First-principles data

## NbC/AlGaAs₂ (001) stack
r2SCAN with HSE06 band edges results
remark: this method failed a lab check: a barrier's change between two contacts on one III–V crystal; this method failed a lab check: a barrier's change between two nitrides or other such compounds on Si or Ge
n-type Schottky barrier height: 0.68 eV
p-type Schottky barrier height: 1.06 eV

## Nb2Se3 on AlGaN2(000-1)
r2SCAN with HSE06 band edges results
remark: this method failed its lab check
n-type Schottky barrier height: 2.93 eV
p-type Schottky barrier height: 1.26 eV

## FeAs₂ (101) covered by V₂B₃ (010)
r2SCAN+rVV10 with HSE06 band edges results
remark: this method failed a lab check: a barrier's change between two metals on one substrate
n-type Schottky barrier height: 0.54 eV
p-type Schottky barrier height: 0.78 eV

## Pt3Pb on AlP(001)
r2SCAN with HSE06 band edges results
remark: this method failed its lab check
n-type Schottky barrier height: 0.74 eV
p-type Schottky barrier height: 1.52 eV

## HoAuSn (110) covered by TiAl (110)
r2SCAN+rVV10 with HSE06 band edges results
remark: this method failed a lab check: a barrier's change between two metals on one substrate; 4f levels left out
n-type Schottky barrier height: 0.08 eV
p-type Schottky barrier height: -0.04 eV

## ErSi on ZnO(10-10)
r2SCAN with HSE06 band edges results
remark: this method failed its lab check; 4f levels left out
n-type Schottky barrier height: -0.32 eV
p-type Schottky barrier height: 2.82 eV

## Au(111) on Sr-ended SrHfO3(101) (orthorhombic perovskite structure)
r2SCAN+rVV10 with HSE06 band edges results
n-type Schottky barrier height: 3.53 eV

## TaIr₃/4H-SiC (0001̄) stack
r2SCAN with HSE06 band edges results
remark: this method failed its lab check
n-type Schottky barrier height: 0.67 eV
p-type Schottky barrier height: 2.46 eV

## Hf₅Ga₃/AlN (0001) stack
r2SCAN with HSE06 band edges results
remark: this method failed its lab check
n-type Schottky barrier height: 2.39 eV
p-type Schottky barrier height: 3.22 eV

## ZrGe on 6H-SiC(0001)
r2SCAN with HSE06 band edges results
remark: this method failed its lab check
n-type Schottky barrier height: 0.98 eV
p-type Schottky barrier height: 1.93 eV

## YSe/AlN (101̄0) stack
r2SCAN with HSE06 band edges results
remark: this method failed its lab check
n-type Schottky barrier height: 1.70 eV
p-type Schottky barrier height: 3.91 eV

## hexagonal ZnS (101̄0) [4H polytype] covered by Ru₂Si (100)
r2SCAN+rVV10 with HSE06 band edges results
remark: this method failed a lab check: a barrier's change between two metals on one substrate
n-type Schottky barrier height: 1.44 eV
p-type Schottky barrier height: 2.00 eV

## TiN (001) on top of Si₃N₄ (101̄0) (β-silicon nitride structure)
r2SCAN+rVV10 with HSE06 band edges results
n-type Schottky barrier height: 3.33 eV

## CaNb₂O₄ (010) covered by Ti₂AlN (0001)
r2SCAN+rVV10 with HSE06 band edges results
remark: this method failed a lab check: a barrier's change between two metals on one substrate
n-type Schottky barrier height: 2.07 eV
p-type Schottky barrier height: 0.03 eV

## ScGa3 on GaN(0001)
r2SCAN with HSE06 band edges results
remark: this method failed its lab check
n-type Schottky barrier height: 0.91 eV
p-type Schottky barrier height: 2.24 eV

## Pb(111) on YF3(111) (β-YF3 structure)
r2SCAN+rVV10 with HSE06 band edges results
n-type Schottky barrier height: 3.96 eV

## monolayer WSi₂N₄/Ti (0001) interface
r2SCAN+rVV10 with HSE06 band edges results
remark: this method failed a lab check: a barrier's change between two contacts, against spectra
n-type Schottky barrier height: 0.777 eV
p-type Schottky barrier height: 1.917 eV

## Ta₂Si/Si (111) stack, with Er segregated at the interface
r2SCAN with HSE06 band edges results
remark: this method failed its lab check; 4f levels left out
n-type Schottky barrier height: 0.33 eV
p-type Schottky barrier height: 0.79 eV

## Y₂Au/diamond (110) stack
r2SCAN with HSE06 band edges results
remark: this method failed its lab check
n-type Schottky barrier height: 4.11 eV
p-type Schottky barrier height: 1.19 eV

## Gd₂O₃ (110) covered by Zr₅Te₄ (100)
r2SCAN+rVV10 with HSE06 band edges results
remark: this method failed a lab check: a barrier's change between two metals on one substrate; 4f levels left out
n-type Schottky barrier height: 1.22 eV
p-type Schottky barrier height: 4.17 eV

## IrO₂/AlN (101̄0) stack
r2SCAN with HSE06 band edges results
remark: this method failed its lab check
n-type Schottky barrier height: 3.29 eV
p-type Schottky barrier height: 2.32 eV

## AlN (101̄0) covered by W₅Si₃ (100)
r2SCAN+rVV10 with HSE06 band edges results
remark: this method failed a lab check: a barrier's change between two metals on one substrate
n-type Schottky barrier height: 2.48 eV
p-type Schottky barrier height: 3.16 eV

## a-HfTiO₄/InGaAs₂
r2SCAN with hybrid band edges results
remark: a learned potential made the glass; this method failed its lab check
conduction band offset (HfTiO₄ relative to InGaAs₂): 1.813 eV
valence band offset (hole barrier): 2.796 eV

## monolayer ZrSe₃/Mg (101̄0) interface
r2SCAN+rVV10 with HSE06 band edges results
remark: the sheet didn't stay whole; this method failed a lab check: a barrier's change between two contacts, against spectra
n-type Schottky barrier height: 0.206 eV
p-type Schottky barrier height: 1.018 eV